First-principles data

- Ge2MnSe4 (R-3m), Re substituting for Mn, 1 in 4: rVV10 DOS within ~0.4 eV of E<sub>F</sub> 0.435 states/eV per atom, maximum site-projected spin moment 3.240 Bohr magnetons
- Zr2VAl3 (R-3m), Si substituting for Al, 1 in 12: DFT (PBEsol) DOS within ~0.4 eV of E<sub>F</sub> 0.884 states/eV per atom
- TlWOBr<sub>4</sub> (C2/m, #12), neutral vacancy on the O sublattice (V<sub>O</sub>), simulation box of 28 atoms: DFT (r2SCAN) DOS within ~0.4 eV of E<sub>F</sub> 0.578 states/eV per atom
- L12 Co<sub>3</sub>Ta (Pm-3m, #221), Ga substituting for Co (Ga<sub>Co</sub>), 1-in-24 replacement: hybrid DFT (HSE06) DOS within ~0.4 eV of E<sub>F</sub> 0.348 states/eV per atom
- Ni<sub>5</sub>YB<sub>2</sub> (Immm, #71), Zr substituting for Y (Zr<sub>Y</sub>), 1-in-4 replacement: vdW-DF3-opt1 DOS within ~0.4 eV of E<sub>F</sub> 0.521 states/eV per atom
- Al<sub>2</sub>CoRh (Fm-3m, #225), Ga substituting for Co (Ga<sub>Co</sub>), 1-in-8 replacement: DFT (PBEsol) DOS within ~0.4 eV of E<sub>F</sub> 0.482 states/eV per atom
- GaRh<sub>2</sub>V (I4/mmm, #139), neutral Ga on the vanadium site (Ga<sub>V</sub>), simulation box of 32 atoms: BLYP DOS within ~0.4 eV of E<sub>F</sub> 0.804 states/eV per atom, spin polarization near the Fermi level 30.12 %, M<sub>tot</sub> per cell 3.031 Bohr magnetons, maximum site-projected spin moment 0.652 Bohr magnetons
- BiNiTe (P3m1, #156): rev-vdW-DF2 DOS within ~0.4 eV of E<sub>F</sub> 0.526 states/eV per atom
- Cu<sub>2</sub>RhMg (P4/mmm, #123), neutral H interstitial (H<sub>i</sub>), simulation box of 32 atoms: DFT (LDA) DOS within ~0.4 eV of E<sub>F</sub> 0.465 states/eV per atom
- 6H-BaFeO3 (P63/mmc), Pb substituting for Fe (site 2 of 2), 1 in 6: HSEsol (remark: doubtful: the cell isn't fully relaxed) DOS within ~0.4 eV of E<sub>F</sub> 0.000 states/eV per atom, M<sub>tot</sub> per cell 18 Bohr magnetons, maximum site-projected spin moment 3.980 Bohr magnetons
- InCaB<sub>2</sub>O<sub>6</sub> (R-3, #148), Zn substituting for In (Zn<sub>In</sub>), 1-in-4 replacement: HISS DOS within ~0.4 eV of E<sub>F</sub> 0.289 states/eV per atom
- AlGa<sub>2</sub>P<sub>3</sub> (F222, #22): OFR2 DOS within ~0.4 eV of E<sub>F</sub> 0.316 states/eV per atom